DFT results

## near-interfacial Cu_i defect in an a-Al2O3/a-InGa3Zn2O8 stack, 1.0 Å into the amorphous InGa3Zn2O8 from interface 2, bonded to 4 O at charge +3, bonded to 2 O at charge +1
HSE06 results
remark: one site in one model; the defect moves or rebonds away from this site; this method missed its lab check
A_iso(63Cu) of the atom with the highest spin population, q = +2: -398.3 MHz